Computed values

crystal & system & method & d(N–S) at the defect [Å] \\
\hline
wurtzite gallium nitride & S$_{\mathrm{N}}$–N$_{\mathrm{i}}$ center, charge state 0, Cs symmetry & PBEsol at r2SCAN's lattice & 1.654 \\